| formula | space group | system | functional | remark | calculated largest E$_g$ near the Fermi energy [eV] | calculated energy separation between the highest filled and lowest empty states [eV] |
|---|---|---|---|---|---|---|
| Pb8S3Se3Te2 | Pm | neutral F interstitial, 32-atom cell | HSE | doubtful: the cells may differ in a second way, such as a distortion that only some of them made, so their differences needn't come from the stated change | 0.899 | 0.000 |
| BaAg2GeSSe3 | P1 | neutral Ag vacancy (site 1 of 2), 32-atom cell | r²SCAN | - | 0.869 | 0.000 |